Simulation summary

RuSi (space group Pm-3m), in biaxial tension in (111), equal strains in the plane, free along its normal by DFT-r2SCAN (remark: past the first instability in r2SCAN) => smallest silicon–silicon separation at maximum stress between atoms that were neighbours at zero strain 3.25 Å, largest separation of initially neighboring silicon atoms at the highest stress reached 3.25 Å